compound	space group	case	theory	remark	result
cobalt tungsten silicide Co5WSi4	P4/mmm, #123	-	GGA-PBEsol	-	lattice constant a 2.688 Å; lattice constant c 15.01 Å; density 9.051 g/cm³; mean distance to the nearest neighbour 2.383 Å; mean distance from W to its 12 nearest neighbours 2.669 Å
scandium zirconium cobalt silicide ScZrCoSi2	C2/m, #12	(010) slab, 7.7 Å film	DFT-LDA	-	calculated band gap 0.00 eV
Y3SeS2	P-3m1, #164	neutral yttrium vacancy (next to 6 S), 24-atom cell, from the pure elements	MS-B86bl	doubtful: it includes the strain energy of another functional's geometry	formation energy 0.81 eV
intermetallic RhCo3	Pm-3m, #221	(311) slab, 6.5 Å film	r²SCAN	-	calculated band gap 0.00 eV
intermetallic Ba4Zn2In	R-3m, #166	(10-11) slab, 14.6 Å film	HSE	-	calculated band gap 0.00 eV
magnesium indium vanadium chloride MgInVCl6	P312, #149	-	HSE	-	largest spin moment on one atom 1.913 μB
intermetallic Sc2Pt9Ni	P4/mmm, #123	-	PBEsol+DMFT	-	largest lasting moment of a d shell in the paramagnet 0.447 μB; largest instantaneous moment of a d shell 1.044 μB
HgBr2	P-3m1	sheet, 1 layer	PET-OMat-S+D3(BJ) (machine-learned potential)	-	cleavage energy 0.20 J/m²